Calculated properties

Calculations on ordered Ta₀.₅Nb₀.₅Co₂ (space group F4̄3m, cubic) (FM spin arrangement) with rSCAN yield an electronic DOS in a window of about ±0.2 eV centered on the Fermi energy of 0.772 states/eV per atom and a degree of spin polarisation around E_F of 9.92 %.
Calculations on Ti₃CoSi₃Ge (space group Pm, monoclinic) with DFT (r2SCAN) yield an electronic DOS in a window of about ±0.2 eV centered on the Fermi energy of 0.545 states/eV per atom.
With DFT (r2SCAN), we obtain for Sc₆Y₂CN (space group Fm3̄m, cubic) (in the Sc₆In₂CN lattice) an electronic DOS in a window of about ±0.2 eV centered on the Fermi energy of 1.487 states/eV per atom.
With PBE+D3, we obtain for Na₆CSe (space group Pmmm, orthorhombic) an electronic DOS in a window of about ±0.2 eV centered on the Fermi energy of 0.297 states/eV per atom.
With PW91, we obtain for AlBAsSb (space group R3m) an electronic DOS in a window of about ±0.2 eV centered on the Fermi energy of 0.164 states/eV per atom and a mean carrier speed at the Fermi energy of 3.811 10⁵ m/s.
Calculations on NiRhAl2 (space group P4/mmm) with DFT (LDA) yield an electronic DOS in a window of about ±0.2 eV centered on the Fermi energy of 0.402 states/eV per atom and a mean carrier speed at the Fermi energy of 4.928 10⁵ m/s.
With PBE+D3, we obtain for CuHgCl4 (space group P-4m2) (remark: doubtful: the run may have ended in a false, metastable or unconverged electronic or spin state) an electronic DOS in a window of about ±0.2 eV centered on the Fermi energy of 0.766 states/eV per atom and a maximum atom-resolved spin moment of 0.001 Bohr magnetons.
Calculations on NiPt₂ (space group Fm3̄m, cubic) with DFT-PBE yield an electronic DOS in a window of about ±0.2 eV centered on the Fermi energy of 1.269 states/eV per atom, a mean carrier speed at the Fermi energy of 2.147 10⁵ m/s, a degree of spin polarisation around E_F of -41.72 % and a maximum atom-resolved spin moment of 0.903 Bohr magnetons.
With r2SCAN+rVV10, we obtain for Au₄In (space group P6̄m2, hexagonal) an electronic DOS in a window of about ±0.2 eV centered on the Fermi energy of 0.279 states/eV per atom.
With WC, we obtain for TiSi₂ (space group I4/mmm, tetragonal) an electronic DOS in a window of about ±0.2 eV centered on the Fermi energy of 0.785 states/eV per atom and a mean carrier speed at the Fermi energy of 4.250 10⁵ m/s.
Calculations on In₂Au₃Sb₅ (space group R3m, rhombohedral) with DFT-PBEsol yield an electronic DOS in a window of about ±0.2 eV centered on the Fermi energy of 0.590 states/eV per atom.
With optB88-vdW, we obtain for α-MoSi2 (space group I4/mmm) an electronic DOS in a window of about ±0.2 eV centered on the Fermi energy of 0.083 states/eV per atom.